* 4H polytype of SiC (P6₃mc) with manganese substituted for 6.25% of its carbon atoms (3.0×10²¹ dopants per cm³), periodic array of neutral dopants, site beside 4 Si (hexagonal), at the undoped r2SCAN lattice, site symmetry m, no spin-orbit coupling: r²SCAN (remark: not checked against measurements; another form is close in energy, and other methods may prefer it; one dopant per cell can't show mixed charge states) no. of free carriers per dopant (host conduction or valence band) 0.00
* monoclinic ZrO2 (P21/c), Co on Zr's site, charge -2, spin 3/2, about C1 symmetry, nucleus: O with 2 Zr at 1.99 to 2.01 Å and 1 Co at 2.16 Å, 2.16 Å from the atom with the most spin: PBEsol on HSE06 geometries isotropic part of the ¹⁷O hyperfine tensor -11.2 MHz, anisotropic part b of the ¹⁷O hyperfine interaction (A∥ = a_iso + 2b) -3.52 MHz, nuclear quadrupole coupling constant of ¹⁷O -0.70 MHz, site spin magnetisation (Voronoi-cell integration) 0.064 electrons
* gaseous SiH(CH2CH3)2(N(CH3)2): ωB97X-D3(BJ) permanent dipole moment 0.77 D
* interstitial carbon near the 4H-SiC(0001)/Al2O3 interface, 0.5 Å into the amorphous Al2O3 from interface 2, the C face, (000-1), of 4H-SiC against Al2O3, bonded to 1 C + 3 Si at charge +2, bonded to 2 Al + 1 C + 1 Si at charge -4: HISS (remark: one site in one model; the glass itself may hold the carrier; includes a wider rearrangement of the stack; involves a charge that breaks a bond of the interface's own; the defect moves or rebonds away from this site; not converged with the cell's size; the same calculation in HSE06 missed its lab check) -3/-4 trap level above the valence band edge of 4H-SiC 3.43 eV
* AlN, point defect Li_Al, charge 0, spin 1, about Cs symmetry, nucleus: N with 4 Al at 1.89 Å, 2.9 Å from the atom with the most spin, mean of 5 alike: r²SCAN on HSE06 geometries (remark: in a test radical the isotropic part was over 25% off the all-electron value) isotropic hyperfine parameter A_iso of ¹⁴N 1.96 MHz, ¹⁴N anisotropic hyperfine constant b (A∥ = a + 2b) 1.39 MHz
* heavily sulfur-doped GaAlAs2 (P-4m2) with 6.25% arsenic-site substitution (1.4×10²¹ cm⁻³), ordered alloy, periodic array of neutral dopants, at the undoped r2SCAN lattice, no spin-orbit coupling: TASK on r²SCAN geometries (remark: the same calculation in HSE06 missed its lab check; the sampled k-points may miss some valleys) electron optical effective mass (undoped host, same electron concentration, jellium background) 0.377 m0, unscreened free-carrier plasma energy of the undoped crystal with as many electrons and a uniform neutralising background 2.24 eV
* H at an interstitial site in low-density amorphous InGaZnO4, ρ = 5.24 g cm⁻³, mean over samples: r²SCAN + transition-state theory (remark: a learned potential made the glass; the activation energy is too high, to judge by measurements) log D (base 10, D in cm²/s) at 100 °C with E_F pinned at the CBM and trapping in the -1 charge state -17.5, log D (base 10, D in cm²/s) at 200 °C with E_F pinned at the CBM and trapping in the -1 charge state -14.2, log D (base 10, D in cm²/s) at 300 °C with E_F pinned at the CBM and trapping in the -1 charge state -12.1, log D (base 10, D in cm²/s) at 400 °C with E_F pinned at the CBM and trapping in the -1 charge state -10.7
* Ni2Si thermal ALD (Ni(PF3)4 → SiH2Cl2) on Ni-terminated delta-Ni2Si(100) (b < a < c), doses: 10 Pa for 2 s then 100 Pa for 10 s, with 5 s purges: a mean-field microkinetic model on RPBE//rev-vdW-DF2 (worse than guessing on published processes) (remark: this model missed its lab check; growth from the precursor alone may be false; some by-products' volatility is assumed; no growth of Ni2Si; that may be false, as this functional puts deposition too far uphill) net Si atom uptake per ALD cycle at 300 °C 0.0050 atoms/nm²
* V substituting for Ru in amorphous Ru46W28N26, mean over sites: RPBE on r²SCAN geometries (remark: not checked against measurements; a learned potential made the glass; other atoms move most in some hops; some hops don't start from their lowest state; some hops differ from the host atom's; only 2 sites gave a value; sites were chosen for an easy hop of the host's atom) ΔQ relative to Ru self-diffusion (ΔE_m − E_b, vacancy mechanism, E_b > 0 for attraction) -0.57 eV
* Zn_Hf defect near the interface between amorphous HfO2 and the amorphous In3GaZn2O8 beneath it, 2.5 Å into the amorphous HfO2 from interface 2, at a site bonded to 7 O, Fermi level at the VBM of amorphous In3GaZn2O8, against hcp Zn and hcp Hf: HISS (remark: one site in one model; includes a wider rearrangement of the stack; a hybrid's energy for a metal is a doubtful reference; not checked against measurements) formation energy, charge state 0 9.79 eV
* tetragonal HfO2:Sr,Nb (P42/nmc, 3.12% Sr and 6.25% Nb relative to all cations), stress-free, one quasi-random Hf29Nb2SrO64 cell: GGA-PBEsol (remark: the same calculation in r2SCAN+rVV10 missed its lab check; the tetragonal cell is distorted, and is tetragonal only on average) mean static relative permittivity at constant strain 31.2, lowest principal static dielectric constant at constant strain 24.4, intermediate principal component of the static permittivity tensor (clamped) 32.9, highest principal static relative permittivity at constant strain 36.4
* beta-Ga2O3 (C2/m), S_O-V_Ga associate, on the Ga site with 4 O neighbours at a mean 1.84 Å and the O site with 3 Ga neighbours at a mean 1.91 Å, net spin 0 μB at charge -1 and 1 μB at charge -2, in a metastable form at charge -1: r²SCAN (remark: the same atoms are lower as another defect; a lower electronic state was found; one charge is never the lowest (negative U); the host also self-traps holes; such energies were too low in their lab check) photon energy of vertical emission on hole capture at charge -2, if radiative 0.18 eV
* β-phase Si3N4(0001) at coverages of 6.0 NH2 nm⁻² and 6.0 NH nm⁻², reaction N-SiH2(NEt2)* + N2H4 → N-SiH2(NHNH2)* + HNEt2 (co-reactant's ligand exchange; following N-H* + SiH2(NEt2)2 → N-SiH2(NEt2)* + HNEt2; the grafted Si is bonded to one NH of the surface), 1.50 nm² cell: transition-state theory on rev-vdW-DF2//r²SCAN+rVV10 (remark: r2SCAN+rVV10 missed its lab check on barriers) log10 of the first-order rate constant in s⁻¹ for barrier crossing from the adsorbed state at 300 °C 1.3, log10 of the first-order rate constant in s⁻¹ for barrier crossing from the adsorbed state at 400 °C 2.9
* hydroxylated bixbyite In2O3(111) with 3.4 bridging OH/nm², reaction O-SnMe(NMe2)2* + H2O → O-SnMe(NMe2)(OH)* + HNMe2 (co-reactant's ligand exchange; following O-H* + SnMe(NMe2)3 → O-SnMe(NMe2)2* + HNMe2; the grafted Sn is bonded to one O of the surface), 1.78 nm² cell: RPBE//r²SCAN+rVV10 (remark: r2SCAN+rVV10 missed its lab check on barriers; the barrier may be largely the molecule's release from another site) activation barrier relative to the adsorbed state 0.53 eV, apparent activation energy (TS relative to the separated reactants) 0.33 eV, ΔE‡_rev (adsorbed products) 0.55 eV, overall energy barrier including desorption (largest rise from any state to a later one) 0.53 eV
* SiMe3Cl adsorbed on hydroxylated α-Al2O3(0001), with 5.1 terminal OH and 5.1 bridging OH per nm², coverage 0.73 per nm², reacted: split into SiC3H9 (on O) and Cl (on Al), 1 Si-Cl bond opened: RPBE-D3//r²SCAN+rVV10 (remark: not checked against measurements; other products may be lower) adsorption energy of the reacted state relative to the gas-phase molecule (negative if exothermic) -1.33 eV
* A-type La2O3, point defect Mn_i: HSE06 (remark: a lower state may be missing; this method missed its lab check on levels) free-to-bound emission linewidth at 300 K (electron capture in charge state +3) 0.87 eV
* interstitial C at the metastable form of the coincidence interface of Si-terminated NiSi2(111) with O-terminated α-quartz SiO2(0001), one solute atom per 0.88 nm², matched at 7:4 surface cells, rotated by 19.1°, SiO2 strained by 2.4% and 2.4%: GGA-PBEsol (remark: the same calculation in r2SCAN missed its lab check; an idealized interface, with no sites tried inside the SiO2; the partner has distorted; the clean interface may be only metastable; the conductor would break within itself first; the fracture surfaces are metastable; the bare oxygen-rich face may have a lower form) Rice-Wang change in work of separation per solute atom, solute on the NiSi2 fracture surface (negative if embrittling) -0.40 eV
* a-HfO2/a-InGa3Zn2O8 stack, Ga atom (bonded to 2 O at 1.83 to 1.85 Å and 2 N at 1.87 to 1.99 Å; bonded to the added N; 1.0 Å into the amorphous InGa3Zn2O8 from the interface) at an O vacancy with 2 N in place of 2 O beside it (charge 0; 0.2 Å into the amorphous InGa3Zn2O8 from the interface) in a stack: r²SCAN ΔSCF on HSE06 geometries (remark: atoms' shifts narrowly missed their lab check; one small model of the interface; includes a wider rearrangement of the stack; atoms move off their sites) Ga 2p core-level shift with respect to the mean binding energy in the interior of a-InGa3Zn2O8 without the defect -1.10 eV
* Ru substituting for Co at the coincidence interface of B20 CoSi(001) with O-terminated α-quartz SiO2(0001), substituting for Co 3.1 Å from the interface plane, one solute atom per 1.54 nm², matched at 8:7 surface cells, rotated by 0°, SiO2 strained by 2.9% and 1.8%: r²SCAN (remark: not checked against measurements; an idealized interface, with no sites tried inside the SiO2; the partner has distorted; r2SCAN probably overstates its magnetism; the host has moments that may be an artifact; the interface was relaxed in a higher electronic state) segregation energy relative to a substitutional site in bulk CoSi (negative = favorable segregation) -0.26 eV
* (OH + H)/Ge(100)-(2×1) (one pair per dimer, all OH on one side of the row), Cl atom (in Cl3Ti; bonded to Ti; one of 3 alike) of the adsorbed product of the step O-H* + TiCl4 → O-TiCl3* + HCl, coverage 0.78 per nm²: r²SCAN+rVV10 (remark: the product may have lower forms) r(Cl-Ti) 2.20 Å, perpendicular height above the outermost heavy atom of the adsorbate-free substrate 0.6 Å
* gaseous AlMe2(SiCl3), name: dimethyl(trichlorosilyl)aluminium: G0W0@ωB97X-D3(BJ)//ωB97X-D3(BJ) (remark: not checked against measurements) BE of occupied level 14 (levels counted from the highest, degeneracies grouped) 26.0 eV
* Pb2ZrTiO6 (R3m), interstitial Co, with the pure elements as reservoirs: HSE06 (remark: a lower state may be missing; an unsure finite-size correction; a hybrid suits this metal reservoir poorly; not checked against measurements) formation energy E_f of the defect with charge +5 for a Fermi level at the top of the valence band -5.50 eV
* N vacancy plus F close to the interface between Si3N4 and a polar face of Al0.25Ga0.75N, 3.9 Å into the Al0.25Ga0.75N from interface 1, the metal face, (0001), of Al0.25Ga0.75N against Si3N4: r²SCAN (remark: one site in one model; a metastable level in HSE06; the same calculation in HSE06 missed its lab check) trap energy E_T − E_V for the +2/+1 transition, with respect to the Al0.25Ga0.75N valence band 2.24 eV, trap energy E_T − E_V for the +1/0 transition, with respect to the Al0.25Ga0.75N valence band 1.91 eV
* 4H-SiC (P63mc), Mg on Si's site next to P on C's site, 4H polytype, charge +2, spin 3/2, on the quasi-cubic site of C and the quasi-cubic site of Si, about C3v symmetry, nucleus: C with 4 Si at 1.93 to 1.97 Å and 1 Mg at 2.36 Å, 3.15 Å from the atom with the most spin: r²SCAN on HSE06 geometries (remark: in a test radical the isotropic part was over 25% off the all-electron value) A_iso(¹³C) 10.4 MHz, ¹³C anisotropic hyperfine parameter b (A∥ = a + 2b) -0.76 MHz